Computed values

Within transition-state theory on ωB97M-V//r2SCAN+rVV10, the reaction Mo(CO)6 → Mo(CO)5* + CO on amorphous SiO2 with 4.1 F per nm² (1.45 nm² cell, gas at 10 Pa) (remark: r2SCAN+rVV10 missed its lab check on sticking probabilities; one patch of a glass that a learned potential made; the saddle may be that of another motion; the slab has a lower form) is found to have an E_a(from adsorbed state, 250 °C) in the Arrhenius rate law of 1.46 eV, a lg(k/s⁻¹) for the reaction starting from the adsorbed state, 250 °C of 0.4, a log10 of the back-reaction rate constant in s⁻¹ at 250 °C of 10.8 and a decadic logarithm of the reaction probability per incident molecule at 250 °C of -11.4. An O atom (bonded to 1 In and 2 Ga; 3.30 Å from the defect) at an O vacancy holding one H (charge +1; as H on metal; the missing O was bonded to 3 In and 1 Ga; nearest metals In at 2.2 Å, Ga at 2.3 Å, In at 2.3 Å, In at 2.7 Å and Ga at 3.6 Å) in InGaZnO4 in the amorphous state was studied in r²SCAN (remark: not checked against measurements; a learned potential made the glass; without the cell's charged background, about 0.2 eV higher per unit of positive charge; with the core hole its sign may differ), where its ΔE_B(O 1s, initial state) with respect to the pristine-film O average equals 0.04 eV and its initial-state chemical shift of the O 1s XPS binding energy from the same atom's defect-free value equals -0.05 eV. The reaction O-H* + HfCl4 → O-HfCl3* + HCl at a full inhibitor layer of trimethoxy(phenyl)silane (bound by SiPh(OMe)3 + H* → SiC8H11O2* + CH4O; 2.5 per nm²) on amorphous HfO2 with 6.7 OH per nm² (1.19 nm² cell) was studied in optB88-vdW//r2SCAN+rVV10 (remark: not checked against measurements; one patch of a glass that a learned potential made; other bonds change too), where its reaction energy to the adsorbed products, relative to the separated reactants equals 0.16 eV and its ΔE, separated reactants → separated products equals 0.32 eV.